Simulation summary

Formula  Space group  Case  Theory  Static dielectric constant  expt.
anatase HfO2  I41/amd  -  r2SCAN  13  HfO2 (phase not stated): static permittivity = 25 (298 K)
Al₂GaP₃  P3m1, No. 156  -  PBE  11  -
zinc-blende beryllium selenide  F4̄3m, No. 216  -1.2% uniaxial strain along [111]  PBE+D3(BJ)  8  -
MoW3S8  R3m  -1.5% biaxial strain in the (0001) plane  PBE+D3(BJ)  12  -